AsAuBaLiSb in P4/nmm / phonons alone in r²SCAN, at 300 K / r2SCAN electron mean free path at 300 K 7.3 nm
CoCuBe2 in P4/mmm / phonons alone in r²SCAN, at 300 K / r2SCAN electron mean free path at 300 K 17.3 nm
AlCaPd in Cmcm / phonons alone in r²SCAN, at 300 K / r2SCAN electron mean free path at 300 K 9.9 nm
B3HY2 in R-3m / phonons alone in r²SCAN, at 300 K / r2SCAN electron mean free path at 300 K 6.8 nm
ThAuSn in P3m1 / phonons alone in r²SCAN, at 300 K / r2SCAN electron mean free path at 300 K 5.1 nm
Al2CuTi in P4/mmm / phonons alone in r²SCAN, at 300 K / r2SCAN electron mean free path at 300 K 13.2 nm
B3BeP3V5 in P3m1 / phonons alone in r²SCAN, at 300 K / r2SCAN electron mean free path at 300 K 7.8 nm
AuCu3-type In3Yb / phonons alone in r²SCAN, at 300 K / r2SCAN electron mean free path at 300 K 15.7 nm
Cu2Si2Th in I4/mmm / phonons alone in r²SCAN, at 300 K / r2SCAN electron mean free path at 300 K 10.1 nm
LaZn5 in P6/mmm / phonons alone in r²SCAN, at 300 K / r2SCAN electron mean free path at 300 K 6.3 nm
LiGa3 in Pm-3m / phonons alone in r²SCAN, at 300 K / r2SCAN electron mean free path at 300 K 10.4 nm
SbZr in P213 / phonons alone in r²SCAN, at 300 K / r2SCAN electron mean free path at 300 K 8.4 nm
Heusler InLuPd2 in Fm-3m / phonons alone in r²SCAN, at 300 K / r2SCAN electron mean free path at 300 K 7.3 nm
Pt5InSi in P4/mmm / phonons alone in r²SCAN, at 300 K / r2SCAN electron mean free path at 300 K 11.1 nm
GeInPt5 in P4/mmm / phonons alone in r²SCAN, at 300 K / r2SCAN electron mean free path at 300 K 11.2 nm
GaLa3N in R-3c / phonons alone in r²SCAN, at 300 K / r2SCAN electron mean free path at 300 K 3.8 nm